amorphous InGaZnO<sub>4</sub> with a low mass density of 4.75 g cm⁻³, O atom (bonded to 1 In and 2 Ga; 2.81 Å from the defect) at interstitial H (charge +1; as a hydroxyl; nearest metals Zn at 2.6 Å, In at 2.6 Å, In at 2.7 Å, Ga at 3.3 Å and Ga at 3.6 Å) by LAK on r2SCAN geometries (remark: such values missed their lab check; a learned potential made the glass; includes a lasting rearrangement of the glass) → nuclear quadrupole coupling constant C_Q of ¹⁷O 4.47 MHz